Simulation summary

trisilylamine adsorbed on fluorinated rutile SnO2(110), with 4.7 terminal F and 4.7 bridging F per nm² (coverage 0.78 per nm², reacted: 1 of its Si on 2 F, rearranged, and in the adsorbate 1 Si-H bond opened and 1 N-H bond formed) was studied in rev-vdW-DF2//r²SCAN+rVV10 (remark: not checked against measurements; electrons probably enter the slab's conduction band, so it's sensitive to the cell and method; depends on the slab's thickness; other products may be lower), where its energy change on reactive adsorption of the gas-phase molecule (negative if exothermic) equals -2.90 eV.